First-principles data

PBEsol gives LaAg2Zn (R-3m) a formation energy of -0.22 eV per atom. OFR2 gives BaMgCuAs2 (I-4m2) a density of states within about 0.2 eV of the Fermi energy of 0.503 states/eV per atom. PBEsol predicts that CaPdO$_3$ (P6$_3$22) (remark: doubtful) has a harmonic mean of the directional hole effective masses of 2.896 m₀. PBEsol predicts that Mg$_5$Rh$_6$Sn (Cmmm) has a density of states within about 0.4 eV of the Fermi energy of 0.517 states/eV per atom, a VRH shear modulus G of 75.23 GPa, a modulus of elasticity (Hill average) of 191.2 GPa, a ν (Hill average) of 0.271, an aggregate compressional wave velocity V$_P$ of 5.476 km s⁻¹ and a S-wave velocity of the polycrystalline material of 3.071 km s⁻¹. PBEsol gives NiCuSn$_6$ (R-3) a density of states within about 0.4 eV of the Fermi energy of 0.443 states/eV per atom. TM predicts that a neutral titanium interstitial in Ti$_5$Co$_3$ (P6$_3$/mcm) (supercell of 32 atoms, under cobalt-rich conditions) (remark: doubtful: it includes the strain energy of another functional's geometry) has a defect formation energy of 2.12 eV. SCAN+rVV10 predicts that a (010) slab of Sr$_2$ScBiO$_6$ (P2$_1$/c) (11.6 Å thick layer) (remark: doubtful: it includes the strain energy of another functional's geometry) has a surface energy γ of 1.45 J/m2. PBEsol gives Bi substituting for Ti in Ti2GaC MAX phase (P63/mmc) (1 in 16) a density of states within about 0.4 eV of the Fermi energy of 0.398 states/eV per atom. r²SCAN predicts that silver on the magnesium site (site 3 of 3) in Mg$_3$Cd$_3$S$_5$Se (Pm) (substitution level 1/6) (remark: doubtful: the moment doesn't fit the electron count, so bands are partly filled on this k-mesh) has a total spin moment per cell of 0.704 μ_B and a largest local spin magnetic moment μ$_{spin}$ of 0.159 μ_B. r2SCAN+rVV10 predicts that scheelite-type yttrium orthovanadate (I4$_1$/a) has a formation energy of -3.34 eV per atom. LDA (VWN) predicts that a freestanding sheet of NbSiSe (P4/nmm) (3 ML) has a density of states within about 0.2 eV of the Fermi energy of 0.443 states/eV per atom. r²SCAN gives a (110) slab of VMn$_2$Co (Fm-3m) (6.0 Å thick layer) (remark: doubtful) a density of states within about 0.2 eV of the Fermi energy of 0.442 states/eV per atom, a spin polarization ratio near the Fermi energy of -38.81 % and a largest local spin magnetic moment μ$_{spin}$ of 3.526 μ_B. optB88-vdW gives a (110) slab of V$_2$NbTa$_2$C$_5$ (I4/mmm) (6.5 Å thick layer) (remark: doubtful: it includes the strain energy of another functional's geometry) a surface energy γ of 1.64 J/m2. HSE06 gives RbCrCl$_3$ (C2/c) (remark: not the ground state) a calculated max. energy gap near E$_F$ of 3.312 eV, a calculated energy of the lowest unoccupied state relative to the highest occupied state of 3.312 eV and a largest local spin magnetic moment μ$_{spin}$ of 3.603 μ_B. r²SCAN gives germanium on the aluminum site (site 2 of 2) in La$_{12}$AgAl$_3$ (P4/mmm) (substitution level 1/6) a density of states within about 0.4 eV of the Fermi energy of 1.175 states/eV per atom. HSE06 gives W2Ni3IrCo2 (Pm) (remark: doubtful: the cells may be in different spin or electronic states, so their differences needn't come from the stated change) a density of states within about 0.4 eV of the Fermi energy of 0.451 states/eV per atom and a formation energy referenced to the Ama2 phases of WIr$_2$Co and WNi$_2$Co of 56.26 meV per atom.